compound	case	method	remark	height of the middle anion above the metals' mean at s = 0.3 Å [Å]	height of the middle anion above the metals' mean at s = 0.6 Å [Å]	height of the middle anion above the metals' mean at s = 0.91 Å [Å]	height of the middle anion above the metals' mean at s = 1.24 Å [Å]	height of the middle anion above the metals' mean at s = 1.52 Å [Å]	height of the middle anion above the metals' mean at s = 1.83 Å [Å]
In2S3 analogue of monolayer α-In2Se3	at +1% biaxial strain, uniform polarization reversal at fixed lattice, starting with the fourfold metal below and sixfold above, s is the path length over all atoms	r2SCAN+rVV10	not checked against measurements	0.38	0.36	0.32	0.26	0.20	0.14